m-hafnium dioxide, Cr_Hf, net charge: -1, number of unpaired electrons: 3
functional: hybrid DFT (HSE06)
on-site IFC of Cr (softest axis): 15.3 eV/Å²
on-site force constant of Cr along the intermediate principal axis: 17.1 eV/Å²
on-site force constant of Cr along the stiffest direction: 22.9 eV/Å²